When SnNi in Pm-3m is calculated with HISS, the electronic density of states near the Fermi level (within about 0.2 eV) is 0.353 states/eV per atom and the ⟨v<sub>F</sub>⟩ is 8.131 10⁵ m/s.

We ran EAM (force field) on NiCu2Al in F-43m and found that its polycrystalline shear modulus in the Voigt-Reuss-Hill approximation is 28.16 GPa, its Hill Young's modulus E<sub>H</sub> is 77.83 GPa, its c<sub>11</sub> is 115.9 GPa, its c<sub>12</sub> is 106.7 GPa, its c<sub>44</sub> is 73.25 GPa and its Poisson's ratio from the Hill-averaged bulk and shear moduli is 0.382.

When FeLaC in P4/nmm is calculated with WC, the electronic density of states near the Fermi level (within about 0.4 eV) is 1.005 states/eV per atom.

We ran PBEsol on Au<sub>5</sub>Sr in P6/mmm (remark: without LO-TO splitting) and found that its highest optical phonon frequency at Γ is 182 cm⁻¹.

When 3C-SiC in F-43m (+0.5% biaxial strain in the (111) plane) is calculated with MACE-MPA-0 (machine-learned potential), the E(ε) − E(0) is 0.934 meV atom⁻¹ and the average in-plane stress (tensile positive) is 2.812 GPa.

We ran HSE06 on TiSi<sub>5</sub>C<sub>6</sub> in P3m1 and found that its volume per atom is 10.7 A^3/atom.

When VZnAgO<sub>4</sub> in I-4 is calculated with r2SCAN, the formation enthalpy is -1.79 eV atom⁻¹.

We ran HISS on GaMn<sub>2</sub>AgTe<sub>4</sub> in I-42m (in the AgMn<sub>2</sub>InTe<sub>4</sub> lattice) and found that its magnetic moment is 0.00 μ_B/atom.

We ran HSE06 on ZnGa<sub>2</sub>Ni<sub>3</sub> in P-3m1 and found that its electronic density of states near the Fermi level (within about 0.2 eV) is 0.339 states/eV per atom.

We ran r2SCAN+SOC on calcium pyrotantalate in Fd-3m (uniaxial [111] strain of -3%) and found that its E(ε) − E(0) is 10.62 meV atom⁻¹ and its uniaxial tensile stress (negative in compression) is -8.771 GPa.

When Al<sub>3</sub>B<sub>2</sub>P<sub>3</sub>N<sub>2</sub> in R3m is calculated with MACE-MPA-0 (machine-learned potential), the volume per atom is 12.9 A^3/atom.

We ran PBEsol on CdSb<sub>2</sub> in Pna2<sub>1</sub> and found that its effective mass of electrons is 0.11 m_0.

We ran LDA on GaCoFe<sub>2</sub> in F-43m (remark: doubtful: it includes the strain energy of another functional's geometry) and found that its formation enthalpy is -0.12 eV atom⁻¹.

When GaAl<sub>2</sub>As<sub>2</sub>Bi in Cm is calculated with mTASK (remark: doubtful), the effective mass of electrons is 0.19 m_0.

We ran HSE06 on Rh<sub>9</sub>WCr<sub>2</sub> in P-3m1 and found that its magnetic moment is 0.39 μ_B/atom.

We ran LDA on NbHf<sub>3</sub>C<sub>4</sub> in Pmmm and found that its electronic density of states near the Fermi level (within about 0.2 eV) is 0.218 states/eV per atom.

When AlIn<sub>4</sub>N<sub>5</sub> in R3m (uniaxial [1-100] strain of -4.5%) is calculated with PBEsol (remark: without LO-TO splitting), the highest optical phonon frequency at Γ is 745 cm⁻¹.

When Cd<sub>5</sub>S<sub>3</sub>Te<sub>2</sub> in I-4m2 is calculated with rev-vdW-DF2, the lowest zone-centre optic mode frequency (negative when imaginary) is 26.13 cm⁻¹.

We ran PBEsol on Ag3PS4 in P-43m (+1.5% biaxial strain in the (111) plane) and found that its E(ε) − E(0) is 2.407 meV atom⁻¹ and its average in-plane stress (tensile positive) is 1.227 GPa.

When AgCd<sub>2</sub>BaSi in I4mm is calculated with r2SCAN+SOC, the volume per atom is 24.8 A^3/atom.

When Cd2YBiO6 in R3 is calculated with vdW-DF-cx, the volume per atom is 14.1 A^3/atom.

We ran BEEF-vdW on ZnSrC<sub>2</sub>O<sub>6</sub> in R-3 ((10-10) plane strained biaxially by +0.75%) and found that its E(ε) − E(0) is 0.311 meV atom⁻¹ and its average in-plane stress (tensile positive) is 0.804 GPa.

When zincblende magnesium telluride (uniaxial [001] strain of +1%) is calculated with LAK, the E(ε) − E(0) is 0.279 meV atom⁻¹ and the uniaxial tensile stress (negative in compression) is 0.264 GPa.

When calcium acetylide in P4<sub>2</sub>/mnm is calculated with DD-PBE0, the calculated smallest direct gap is 4.391 eV.